DFT results

Crystal & Symmetry & Theory & Real permittivity ε′ at 633 nm & Absorptive part ε$_2$ of the complex permittivity for 633 nm light \\
\hline
Ho$_3$Ru$_2$Ge$_3$ & Cmcm & r²SCAN & 3.8 & 15 \\
Ni$_5$GeSb & P4/mmm & r²SCAN & -11 & 19 \\
SrAgGa & P6$_3$/mmc & r²SCAN & -11 & 7.8 \\
BaAuZn$_2$ & Cmcm & r²SCAN & -8.2 & 15 \\
La$_2$Pt$_2$Ga & Cmmm & r²SCAN & -3.3 & 15 \\
La$_4$Ni$_2$Al$_5$ & P2/m & r²SCAN & -4.9 & 18 \\
La2NiGe & Pnma & r²SCAN & 1.4 & 19 \\
SrAuGa$_2$Ge & Imm2 & r²SCAN & -6.9 & 13 \\
Co$_2$NiAl & I$\bar{4}$m2 & r²SCAN & -2.8 & 17 \\
Zr$_2$AlSi & Pmmn & r²SCAN & 6.2 & 18 \\
Al₃CuIrRhHf₃ & P-6 & r²SCAN & -1.3 & 25 \\
MnNiRhZn & F-43m & r²SCAN & -4.3 & 19 \\